We ran HSE06 on the (100) surface of Pb2SeTe (space group P4/nmm) (8.9 Å film) and found that its ionization energy is 4.90 eV.